Calculated properties

When a Ga atom (bonded to 4 O; 2.79 Å from the defect) at an O vacancy (charge 0; the missing O was bonded to 3 Ga; nearest metals Ga at 1.5 Å, In at 2.2 Å, Ga at 2.8 Å, Ga at 2.9 Å and Ga at 3.4 Å) in a-In-Ga-O (cation ratio In:Ga = 1:2) is calculated with HSE06 on r²SCAN geometries (remark: such values missed their lab check; a learned potential made the glass), the ⁷¹Ga quadrupole coupling constant (C_Q) is 13.7 MHz. When a Ga atom (bonded to 4 O at 1.82 to 1.86 Å) (the highest in coupling of 3 such) in amorphous In-Ga-Zn oxide (In:Ga:Zn = 1:4:1) (defect-free, quenched sample 5) is calculated with r2SCAN meta-GGA (remark: such values missed their lab check; a learned potential made the glass), the ⁷¹Ga quadrupole coupling constant (C_Q) is 14.6 MHz and the quadrupole asymmetry parameter η is 0.70. We ran HSE06 on r²SCAN geometries on a Ga atom (bonded to 5 O; 3.93 Å from the defect) at an O vacancy (charge +2; the missing O was bonded to 3 Ga; nearest metals Ga at 1.8 Å, Ga at 2.4 Å, Ga at 2.6 Å, Ga at 2.9 Å and Ga at 3.3 Å) in a-Ga-Zn-O (cation ratio Ga:Zn = 5:1) (remark: such values missed their lab check; a learned potential made the glass; includes a lasting rearrangement of the glass) and found that its ⁷¹Ga quadrupole coupling constant (C_Q) is -29.0 MHz. When a Ga atom (bonded to 4 O; 3.90 Å from the defect) at an O vacancy (charge +2; the missing O was bonded to 1 In and 2 Ga; nearest metals Ga at 2.0 Å, In at 2.1 Å, In at 2.8 Å, Ga at 3.0 Å and Ga at 3.1 Å) in amorphous InGaZnO4 (cooled at 270 K/ps) is calculated with HSE06 on r²SCAN geometries (remark: such values missed their lab check; a learned potential made the glass), the ⁷¹Ga quadrupole coupling constant (C_Q) is 9.4 MHz. We ran r2SCAN meta-GGA on a Ga atom (bonded to 4 O; 3.53 Å from the defect) at an O vacancy holding one H (charge -1; as H on metal; the missing O was bonded to 3 Ga; nearest metals Ga at 1.5 Å, Ga at 2.0 Å, Zn at 2.7 Å, Ga at 2.8 Å and Zn at 3.4 Å) in a-Ga-Zn-O (cation ratio Ga:Zn = 2:1) (remark: such values missed their lab check; a learned potential made the glass; metals trap two of the electrons) and found that its ⁷¹Ga quadrupole coupling constant (C_Q) is 22.2 MHz and its quadrupole asymmetry parameter η is 0.58. We ran HSE06 on r²SCAN geometries on a Ga atom (bonded to 4 O; 3.56 Å from the defect) at interstitial H (charge -1; as H on metal; nearest metals Ga at 1.6 Å, In at 2.4 Å, In at 3.1 Å, In at 3.3 Å and Ga at 3.6 Å) in a-In-Ga-O (cation ratio In:Ga = 3:1) (remark: such values missed their lab check; a learned potential made the glass; usually not the lowest form at this charge; includes a lasting rearrangement of the glass) and found that its ⁷¹Ga quadrupole coupling constant (C_Q) is -15.7 MHz. When a Ga atom (bonded to 4 O; 3.23 Å from the defect) at an O vacancy with one H 3.8 Å away (charge -1; as H on metal; the missing O was bonded to 1 In, 1 Ga and 2 Zn; the metals nearest to the vacant site are Zn at 1.6 Å, In at 1.6 Å, Zn at 2.1 Å, Zn at 2.4 Å and Ga at 2.9 Å) in amorphous In-Ga-Zn oxide (In:Ga:Zn = 1:1:4) is calculated with r2SCAN meta-GGA (remark: such values missed their lab check; a learned potential made the glass; it may ionize in a larger cell; metals trap two of the electrons, and in HSE06 such forms are almost never as stable as charge +1), the ⁷¹Ga quadrupole coupling constant (C_Q) is -7.7 MHz and the quadrupole asymmetry parameter η is 0.53. When a Ga atom (bonded to 4 O; 3.19 Å from the defect) at interstitial H (charge +1; as a hydroxyl; nearest metals Ga at 2.5 Å, Ga at 2.6 Å, In at 2.7 Å, Ga at 3.2 Å and Ga at 3.4 Å) in amorphous In-Ga oxide (In:Ga = 1:5) is calculated with LAK on r²SCAN geometries (remark: such values missed their lab check; a learned potential made the glass; includes a lasting rearrangement of the glass), the ⁷¹Ga quadrupole coupling constant (C_Q) is -13.2 MHz.